First-principles data

We ran SevenNet-0 (machine-learned potential) on BaCaZrTiO6 (space group F-43m) (remark: doubtful: the cell and its end members may not have kept one structure) and found that its mixing enthalpy with respect to Fm-3m Ba2ZrTiO6 and Fm-3m Ca2ZrTiO6 is 10.69 meV/atom.